* Mn2VO4 [C2/m], on the lattice of Zn2VO4: PBEsol+DMFT largest lasting moment of a d shell in the paramagnet 4.728 μB, largest instantaneous moment of a d shell 4.756 μB